N_O-F complex near the a-SiO2/a-InGaZnO4 interface, at a depth of 3.0 Å in amorphous InGaZnO4 from interface 1 by TASK (remark: one site in one model; a metastable level in HSE06; its depth differs with its charge; the same calculation in HSE06 missed its lab check) -> transition level above valence band of amorphous InGaZnO4 (-1/-2) 1.02 eV